Calculated properties

vdW-DF2 gives tetragonal BiLiO2 in P4mm (remark: without LO-TO splitting) an ω_max(Γ) of 414 cm⁻¹.

PBEsol gives 2H-Ag (remark: without LO-TO splitting) an ω_max(Γ) of 173 cm⁻¹.

SevenNet-0 (machine-learned potential) gives trigonal ordered Sc0.5In0.5N in P3m1 (remark: without LO-TO splitting) an ω_max(Γ) of 552 cm⁻¹.

PET-MAD-S 1.6 (machine-learned potential) gives tetragonal CuNaSe in P4/nmm (+1.2% uniaxial strain along [110]) (remark: without LO-TO splitting) an ω_max(Γ) of 189 cm⁻¹.

PBEsol gives calcite-type BO3Sc (remark: without LO-TO splitting) an ω_max(Γ) of 1216 cm⁻¹.

PET-OMat-S (machine-learned potential) gives orthorhombic GeO5W in Pmc21 (remark: without LO-TO splitting) an ω_max(Γ) of 941 cm⁻¹.

PBE+D3 gives tetragonal ordered Sn0.5Ge0.25Si0.25 in P-4m2 (at 6 GPa) (remark: without LO-TO splitting) an ω_max(Γ) of 366 cm⁻¹.

PBEsol gives orthorhombic ordered In0.75Ga0.25P in Cmmm (remark: without LO-TO splitting) an ω_max(Γ) of 278 cm⁻¹.

PBEsol predicts that NaCl-type SbSn (+1% biaxial strain in the (001) plane) (remark: without LO-TO splitting) has an ω_max(Γ) of 95 cm⁻¹.

MACE-MPA-0 (machine-learned potential) predicts that cubic perovskite AlO3Y (remark: without LO-TO splitting) has an ω_max(Γ) of 745 cm⁻¹.

PET-OMat-S (machine-learned potential) predicts that orthorhombic MnTi3 in Cmmm (remark: without LO-TO splitting) has an ω_max(Γ) of 251 cm⁻¹.

PET-OMAD-S (machine-learned potential) predicts that trigonal ordered Sn0.625Si0.375 in P3m1 (remark: without LO-TO splitting) has an ω_max(Γ) of 430 cm⁻¹.

PBE predicts that trigonal Mo2Ta in P-3m1 (remark: without LO-TO splitting) has an ω_max(Γ) of 223 cm⁻¹.

GFN1-xTB (tight binding) gives CuAu-ordered Ga0.5Al0.5As in P-4m2 (remark: without LO-TO splitting) an ω_max(Γ) of 328 cm⁻¹.

PBE predicts that Mn2FeSi in Fm-3m (remark: not the ground state; without LO-TO splitting) has an ω_max(Γ) of 355 cm⁻¹.

SevenNet-l3i5 (machine-learned potential) gives tetragonal NbO6Sr2Zr in P4/mmm (remark: without LO-TO splitting) an ω_max(Γ) of 662 cm⁻¹.